According to PBEsol, Si: silicon with 2 C and 1 O added, and 2 Si removed, structure 341511 has an E − E$_{start}$ of -0.06 eV.
At the r²SCAN level, HfO2: monoclinic HfO2 with 1 F, 3 O and 1 Si added, and 1 Hf removed, in charge state −1, structure 612856 shows an E − E$_{start}$ of -2.84 eV.
At the r²SCAN level, SiO2: α-quartz with 1 O and 1 P added, and 1 Si removed, in charge state +1, structure b118a6 shows an E − E$_{start}$ of -0.30 eV.
At the PBEsol level, SiC: 4H-SiC with 2 N and 1 Si added, structure e8b497 shows an E − E$_{start}$ of -4.52 eV.
According to r²SCAN, In2O3: In2O3 with 1 N and 2 Sn added, and 2 In removed, in charge state +1, structure 96e67a has an E − E$_{start}$ of -0.37 eV.
At the PBEsol level, GaN: GaN with 2 N and 2 H added, in charge state +2, structure 4cfadc shows an E − E$_{start}$ of -3.27 eV.